crystal	space group	case	theory	remark	result
ScVSi2	No. 26	+1.5% uniaxial strain along [001]	WC	-	computed electronic band gap 0.00 eV
TbErFe2O6	P1	-	PBE+U	-	unit-cell parameter a 6.120 Å; cell parameter along the b axis 6.121 Å; c lattice constant 11.80 Å
Mg2CdWO6	No. 44	-	PBEsol	-	mean atomic volume 14.9 Å³ per atom
In5GaP5Sb	No. 156	-	RPBE	-	E_form -0.19 eV per atom
Hf2GeO6	No. 164	on the lattice of Hf2ZrO6	PBE	-	average nearest-neighbor distance ⟨d_NN⟩ 2.164 Å; average Ge-site bond length (8 nearest neighbors) 2.159 Å
Na2TaNbO6	R-3	-2% uniaxial strain along [0001]	LDA	doubtful: the result may have an error that comes from the set-up or the analysis	CBM effective mass 0.50 m_0
K2Co3Ge5O14	No. 2	-	r²SCAN	-	net spin moment 0.38 μ_B/atom
YInGa4N6	Cm	+3.6% biaxial strain in the (010) plane, other dimensions held	GFN1-xTB (tight binding)	-	total energy per atom referenced to zero strain 20.38 meV atom⁻¹; mean in-plane stress (negative in compression) 6.652 GPa